Formula, Symmetry, System, Functional, Quadrupole coupling eQVzz/h of ¹⁴N [MHz], Net spin on the atom (in its Voronoi cell) [electrons]
beta-Si3N4, P63/m, "Pt on Si's site, charge -3, spin 1/2, about C1 symmetry, nucleus: N with 2 Si at 1.66 to 1.67 Å and 1 Pt at 2.16 Å, 2.16 Å from the atom with the most spin", r2SCAN on HSE06 geometries, -2.53, 0.192